Simulation summary

When In7GaAs6Sb2 (Pm) is calculated with HSE, the calculated widest gap near the Fermi level is 0.252 eV and the calculated gap between filled and empty levels is 0.252 eV.

When Pt substituting for Ag in Y3Ag3SnSe8 (R-3m) (1 in 6) is calculated with GGA-PBEsol, the density of states within about 0.4 eV of the Fermi level is 0.167 states/eV per atom.

When the trigonal strontium phosphide(101̄0) surface (P3̄m1) (17.6 Å film) is calculated with HSE, the electron affinity is 3.24 eV.

We ran HSE on the (110) surface of Ba2FeBiO6 (Fm-3m) (5.8 Å film) (remark: not the ground state; doubtful: it includes the strain energy of another functional's geometry) and found that its surface energy is 0.51 J/m².

When monoclinic As1 S3 Se2 Zr4 (C2/m) is calculated with SevenNet-0 (machine-learned potential), the shear modulus (Hill average) is 26.93 GPa, the Young's modulus (Hill average) is 70.26 GPa, the highest zone-centre vibration of the computed cell is 294.3 cm⁻¹, the energy of mixing from Zr4AsSe5 and Zr4AsS5 in the C2/m structure is -9.808 meV/atom, the Poisson's ratio (Hill average) is 0.305 and the longitudinal speed of sound in a polycrystal is 4.337 km/s.

We ran GGA-PBEsol on Mn on the In site in rhombohedral Br3 In1 Sn1 (R3c) (1 in 6) (remark: doubtful: the moment doesn't fit the electron count, so bands are partly filled on this k-mesh) and found that its net spin moment of the cell is 4.575 μB and its largest spin moment on one atom is 4.380 μB.

When a neutral vacant Br site (site 1 of 3) in orthorhombic Br3 Cu1 K2 (Pnma) (48-atom cell, from the pure elements) is calculated with GGA-PBEsol, the formation energy is 3.80 eV.

We ran HSE on the monoclinic Pt6 Rh2 Ru1(100) surface (C2/m) (8.2 Å film) (remark: doubtful: it includes the strain energy of another functional's geometry) and found that its surface energy is 2.26 J/m².

When hexagonal Ga3 Ru1 Sr2 (P6₃/mmc) is calculated with r²SCAN, the density of states within about 0.4 eV of the Fermi level is 0.543 states/eV per atom.

We ran r²SCAN on the (11-20) surface of SrPtZn (P-6m2) (4.3 Å film) (remark: doubtful) and found that its density of states within about 0.2 eV of the Fermi level is 0.345 states/eV per atom.

We ran HSE on the tetragonal Cr1 W2(001) surface (I4/mmm) (13.7 Å film) (remark: doubtful: it includes the strain energy of another functional's geometry) and found that its surface energy is 4.48 J/m².

When tetragonal Cu1 Ga1 Hf4 (P4/mcc) is calculated with r²SCAN, the lattice constant a is 6.607 Å and the lattice constant c is 5.243 Å.

When a (100) thin film of Hf1 Si1 Ta1 (about 11 Å thick (on the ordered crystal's own axes), with Zr for the outermost Ta) is calculated with BEEF-vdW, the work function is 3.99 eV.

When orthorhombic Ca4 Li1 Sc3 (Cmmm) is calculated with HSE, the density of states within about 0.4 eV of the Fermi level is 1.169 states/eV per atom, the shear modulus (Hill average) is 7.77 GPa, the Young's modulus (Hill average) is 21.18 GPa, the highest zone-centre vibration of the computed cell is 241.2 cm⁻¹, the Poisson's ratio (Hill average) is 0.362 and the longitudinal speed of sound in a polycrystal is 4.323 km/s.

We ran BLYP+D3(BJ) on the (010) surface of SrCa5O6 (C2/m) (15.4 Å film) (remark: doubtful: it includes the strain energy of another functional's geometry) and found that its surface energy is 2.41 J/m².

We ran HSE03 on hexagonal Mn2 Ni3 Si1 (P6₃/mmc) and found that its density of states within about 0.4 eV of the Fermi level is 0.349 states/eV per atom, its spin polarisation near the Fermi level is 0.32 % and its largest spin moment on one atom is 4.230 μB.

When monoclinic In1 N1 Zr2 (P2₁/m) is calculated with GGA-PBEsol, the density of states within about 0.4 eV of the Fermi level is 0.517 states/eV per atom.

We ran r2SCAN+rVV10 on a two-dimensional structure of monoclinic ordered Hf₀.₆Zr₀.₄S₀.₄Se₁.₆ (Cm) (1 layer) and found that its cleavage energy is 0.30 J/m².

We ran PET-MAD-S 1.6 (machine-learned potential) on monoclinic ordered AlP₀.₆As₀.₄ (C2) and found that its bulk modulus is 74 GPa.

When the tetragonal Ba1 Bi1 Y1(001) surface (I4/mmm) (9.1 Å film) is calculated with HSEsol (remark: doubtful: it includes the strain energy of another functional's geometry), the surface energy is 0.28 J/m².

We ran GGA-PBEsol on tetragonal Au4 Cu1 (I4/mmm) (remark: without LO-TO splitting) and found that its highest zone-center phonon frequency is 201 cm⁻¹.

We ran r²SCAN on a neutral vacant Ga site (site 2 of 2) in orthorhombic ordered Sc₀.₃₇₅Ga₀.₃₇₅Al₀.₂₅N (Cmm2) (32-atom cell) and found that its mean outward shift of the defect site's first shell of neighbours is 0.235 Å and its largest shift of a host atom is 0.238 Å.

We ran r2SCAN+rVV10 on N substituting for S in Na2CdSTe (P3m1) (25% N) and found that its net spin moment of the cell is 1 μB and its largest spin moment on one atom is 0.785 μB.

We ran optPBE-vdW on HfPd5Cu2 (C2/m) and found that its density of states within about 0.4 eV of the Fermi level is 0.274 states/eV per atom.

When a neutral vacant Ta site (site 2 of 2) in triclinic C6 Ta3 Ti2 W1 (P1̄) (24-atom cell, from the pure elements) is calculated with HSE (remark: doubtful: it includes the strain energy of another functional's geometry), the formation energy is 4.87 eV.

When the rhombohedral Hf3 N3 Zr1(112̄0) surface (R3m) (8.0 Å film) is calculated with GGA-PBEsol, the density of states within about 0.2 eV of the Fermi level is 0.540 states/eV per atom.

We ran SOGGA on the (010) surface of Mo2Co3Si4 (Imm2) (11.6 Å film) and found that its density of states within about 0.2 eV of the Fermi level is 0.398 states/eV per atom.

We ran LDA on a sheet of SbP (P-1) (4 layers) (remark: doubtful) and found that its work function is 4.67 eV.

When neutral antisite Al on the P sublattice in tetragonal ordered AlP₀.₂₅As₀.₇₅ (I4̄2m) (64-atom cell) is calculated with DD-r2SCANH (remark: doubtful), the calculated widest gap near the Fermi level is 0.570 eV and the calculated gap between filled and empty levels is 0.570 eV.

We ran PBEsol+U on Sb substituting for Si in Ag2ZnSiTe4 (I-4) (20% Sb) (remark: doubtful) and found that its net spin moment of the cell is 0.241 μB and its largest spin moment on one atom is 0.023 μB.

When monoclinic Sc4 Y1 (C2/m) is calculated with r²SCAN, the lattice constant a is 10.54 Å, the lattice constant b is 4.779 Å and the lattice constant c is 7.456 Å.

We ran HSE on In on the Ge site in hexagonal Ge3 Nb2 Zr3 (P6₃/mcm) (1 in 12) and found that its density of states within about 0.4 eV of the Fermi level is 0.432 states/eV per atom.